Calculated properties

- cubic Rb2ZnF6 (space group Fm-3m): vdW-DF-cx Voigt–Reuss–Hill shear modulus 7.09 GPa, Young's modulus E in the Hill approximation 18.78 GPa, elastic constant C11 25.39 GPa, elastic constant C12 14.05 GPa, elastic constant C44 8.23 GPa, ν (Hill average) 0.325